Simulation summary

When Tl (0001) deposited on PdCoO2 (01−12) (delafossite type) is calculated with r2SCAN+rVV10, the ideal work of separation (W_sep) is 1.18 J/m2, the metal–substrate work of adhesion W_a (not exceeding 2σ_metal) is 0.94 J/m2, the equilibrium wetting angle θ_eq is 0 degrees and the interfacial distance is 2.01 Å.
We ran r2SCAN+rVV10 on Pm-3m PrCd(110) on R3m BaTiO3(11-20) (remark: this method failed a lab check: work of separation) and found that its separation work is 2.22 J/m2.